First-principles data

## (0001) face of beta-Si3N4 carrying 6.0 NH2 sites and 6.0 NH sites per nm², band of the N-H stretch of weakly hydrogen-bonded NH bonded to Hf and Si (one mode per cell) at the reacting site before the step N-Hf(NH2)(NEtMe)2* + NH3 → N-Hf(NH2)2(NEtMe)* + HNEtMe (earlier: Hf(NEtMe)4 binds at N-H and loses NEtMe as HNEtMe, then NH3 replaces the grafted group's NEtMe with NH2, releasing HNEtMe), supercell cross-section 1.5 nm²
rev-vdW-DF2 results
mean length of the bonds involved in the stretch: 1.024 Å